compound & symmetry & system & functional & result & lab value \\
\hline
In2NAs & P-4m2 & - & DFT-PBEsol & lowest optical-branch frequency at the BZ center (negative for an imaginary mode) 70.02 cm⁻¹ & - \\
wurtzite aluminum antimonide & - & - & AM05 & Θ_D (elastic) 284.4 K & AlSb (zincblende, F-43m): Debye temperature 292 K (300 K) \\
In3PAs2 & I-4m2 & - & GFN1-xTB (tight binding) & C44 21.50 GPa; Poisson's ratio from the Hill-averaged bulk and shear moduli 0.366; hardness (Vickers, empirical estimate) 2.548 GPa; longitudinal wave velocity of the polycrystalline aggregate 3.887 km s⁻¹; speed of sound (shear waves, polycrystal) 1.787 km s⁻¹; Θ_D (elastic) 198.6 K & - \\
ScSbSeTe2 & - & 2D sheet, -0.5% uniaxial strain along the shortest lattice vector & DFT-PBE & average nearest-neighbor distance 2.905 Å; vertical distance between the top and bottom atoms 6.907 Å; shortest bond length from Sb to its first coordination sphere 2.962 Å; longest Sb–neighbour distance in the first coordination sphere 3.071 Å; in-plane lateral strain 0.119 % & - \\